* TiSiC$_{2}$ (P$\bar{4}$m2), P substitutional on C, doped with 12.5% phosphorus: PBEsol+DMFT maximum PM-phase persistent d-shell moment 0.100 Bohr magnetons, maximum short-time (τ = 0) d-shell moment 1.468 Bohr magnetons
* Fe3Si (Fm-3m), In substituting for Si, 1 in 8: PBEsol+DMFT maximum PM-phase persistent d-shell moment 2.330 Bohr magnetons, maximum short-time (τ = 0) d-shell moment 2.599 Bohr magnetons